transition-state theory on HSE06-D3(BJ)//r²SCAN+rVV10 gives tetrakis(dimethylamido)hafnium adsorbed on a full inhibitor layer of 1,2-ethanedithiol (bound by ethanedithiol + OH* → C2H5S2* + H2O; 3.3 per nm²) on amorphous HfO$_2$ with 6.7 OH per 100 Å² of surface (1.19 nm² cell) (remark: not checked against measurements; one patch of a glass that a learned potential made; with estimated vibrations) a k$_B$ T² d ln k$_{des}$/dT for molecular desorption at 250 °C of 0.85 eV, a log10 of the molecular desorption rate constant in s⁻¹ at 150 °C of 10.4 and a log10 of the molecular desorption rate constant in s⁻¹ at 250 °C of 12.3.